DFT results

Q: What does r²SCAN give for BeWN2 [P6_3mc]?
A: The calculated bandgap is 1.37 eV.

Task: estimate the PBEsol result for Si: silicon with 1 C, 2 O and 2 H added, structure 0cd91a.
Answer: total energy change from the initial state -7.31 eV

Task: estimate the HSE06 configuration-coordinate curves, with band edges from PBE+U shifted to HSE06 result for a layer of Al9Ga12In15N36 10 nm thick containing barium impurities.
Answer: electron capture barrier 0.134 eV

Q: What does r²SCAN+rVV10 give for Cs2PdH4 [P4_2/mnm]?
A: The enthalpy of formation is -0.35 eV per atom.